Within rev-vdW-DF2, MnPdSeS3 (space group Cm) is found to have a magnetic moment per atom of 0.43 μB/atom. Within DFT (PBEsol), Li2CrBr4 (space group C2/m, monoclinic) (-0.8% biaxial strain parallel to (010)) is found to have a magnetic moment per atom of 0.00 μB/atom. Within OFR2, MnFe7 (space group Fm-3m, cubic) is found to have a magnetic moment per atom of 2.76 μB/atom. Fe7Ni (space group Fm-3m, cubic) was studied in rVV10 (remark: not the ground state), where its magnetic moment per atom equals 2.30 μB/atom. Within HSE06 hybrid DFT, RaMnTeO6 (space group P312, trigonal) (at a pressure of 2 GPa) is found to have a magnetic moment per atom of 0.33 μB/atom. Within HSE06+D3(BJ), HfVSnS6 (space group P3m1, trigonal) (alternating spin-up and spin-down (10-10) planes) is found to have a magnetic moment per atom of 0.00 μB/atom. Within DFT-LDA, VIn4 (space group Im-3m, cubic) is found to have a magnetic moment per atom of 0.08 μB/atom. Within vdW-DF2, FeCo3Ni4 (space group Immm, orthorhombic) (at the lattice parameters of FePt3Ni4) is found to have a magnetic moment per atom of 1.33 μB/atom. Within DFT-LDA, BaVNiP2 (space group I-4m2) is found to have a magnetic moment per atom of 0.16 μB/atom. NaLaRu2O6 (space group P4/mmm, tetragonal) was studied in SCAN, where its magnetic moment per atom equals 0.40 μB/atom. Mg5CrNi2O8 (space group P4/mmm) was studied in HSE06 hybrid DFT, where its magnetic moment per atom equals 0.46 μB/atom. VScO3 (space group P63/mmc) was studied in HSE06 hybrid DFT, where its magnetic moment per atom equals 0.40 μB/atom.